Calculated properties

Within r²SCAN, G-phase Mg6Ni16Si7 is found to have an incompressibility of 166 GPa.
hexagonal Mg15Zr [P-6m2] was studied in r²SCAN, where its incompressibility equals 43 GPa.
BaNiC2 [Amm2] was studied in r²SCAN, where its incompressibility equals 95 GPa.
rhombohedral CuGeAsS [R3m] was studied in r²SCAN, where its incompressibility equals 76 GPa.
Within r²SCAN, rhombohedral Sn3PS4F3 [R3] is found to have an incompressibility of 10 GPa.
monoclinic Ti2SbSe6 [C2/m] was studied in r2SCAN+rVV10, where its incompressibility equals 34 GPa.
Within r²SCAN, HfZrC [P3m1] is found to have an incompressibility of 136 GPa.
monoclinic Ca2Ag3Au2 [C2/m] was studied in r²SCAN, where its incompressibility equals 67 GPa.
Within r²SCAN, B33 ZrNi [Cmcm] is found to have an incompressibility of 147 GPa.
Within r²SCAN, tetragonal WPd6Zn [P4/mmm] is found to have an incompressibility of 199 GPa.
rhombohedral Bi2Te2S [R3m] was studied in r2SCAN+rVV10, where its incompressibility equals 34 GPa.
Within r²SCAN, hexagonal SrRh3Sn2 [P6/mmm] is found to have an incompressibility of 120 GPa.
orthorhombic BaNi2P3 [Cmcm] was studied in r²SCAN, where its incompressibility equals 60 GPa.
orthorhombic Sr3Ca4Sn3N2 [Cmmm] was studied in r²SCAN, where its incompressibility equals 45 GPa.
Within r²SCAN, B2 LuHg is found to have an incompressibility of 82 GPa.
monoclinic VSbO4 [P21/c] was studied in r²SCAN, where its incompressibility equals 218 GPa.